Computed values

HSE06 predicts that silver niobium oxide (AgNbO₃) in Cmcm has an electron Fermi-surface complexity factor calculated with the HSE06 hybrid functional of 2.8, a smallest principal electron effective mass (HSE06) of 0.32 m₀, a maximum eigenvalue of the electron effective mass tensor at the HSE06 level of 1.91 m₀, a HSE06 minimum direct CB1–CB2 splitting near the CBM of 0.01 eV, an assured n-type complexity factor calculated with the HSE06 hybrid functional of 2.7 and an assured electron density-of-states effective mass (HSE06) of 0.86 m₀.

HSE06 gives strontium aluminum niobate (Sr₂AlNbO₆) in Fm3̄m an electron Fermi-surface complexity factor calculated with the HSE06 hybrid functional of 2.4, a smallest principal electron effective mass (HSE06) of 1.15 m₀, a maximum eigenvalue of the electron effective mass tensor at the HSE06 level of 1.15 m₀, a HSE06 minimum direct CB1–CB2 splitting near the CBM of 0.00 eV, an assured n-type complexity factor calculated with the HSE06 hybrid functional of 2.4 and an assured electron density-of-states effective mass (HSE06) of 2.05 m₀.

HSE06 predicts that alumotantite (aluminium tantalate) has an electron Fermi-surface complexity factor calculated with the HSE06 hybrid functional of 2.7, a smallest principal electron effective mass (HSE06) of 0.78 m₀, a maximum eigenvalue of the electron effective mass tensor at the HSE06 level of 1.93 m₀, a HSE06 minimum direct CB1–CB2 splitting near the CBM of 0.00 eV, an assured n-type complexity factor calculated with the HSE06 hybrid functional of 1.1 and an assured electron density-of-states effective mass (HSE06) of 1.03 m₀.